Simulation summary

a NaS3ScYb(131) slab [C2/m] was studied in r²SCAN, where its surface energy equals 0.54 J/m2.